Simulation summary

Within B3LYP-D4/C-PCM, the first intermediate in the aqueous cleavage of the Zr-O bond of Zr(OH)3-OZr(OH)3 (a cluster model of ZrO2) by two HF (3 further explicit waters, etchant at 1 mol/L, its parts already together, a path on which the metal first binds the new group; at this point: with the bond whole and a new group other than water on the metal) is found to have a Zr(central)–O(leaving) bond length of 1.979 angstrom and an angle between the newly formed bond and the leaving-group bond of 97 deg.